wurtzite GaN with Sr on 4.17% of the cation sites and Ge on 4.17% of the cation sites, stress-free, one quasi-random Ga44Sr2Ge2N48 cell | DFT (LDA) (remark: the same calculation in r2SCAN+rVV10 missed its lab check) | electronic dielectric constant in the basal plane: 5.82 | extraordinary component of the high-frequency dielectric tensor, E ∥ c: 5.97
wurtzite ZnO with Na on 25% of the cation sites and In on 25% of the cation sites, stress-free, one quasi-random Zn24Na12In12O48 cell | r²SCAN+rVV10 (remark: this method missed its lab check) | electronic dielectric constant in the basal plane: 4.36 | extraordinary component of the high-frequency dielectric tensor, E ∥ c: 4.45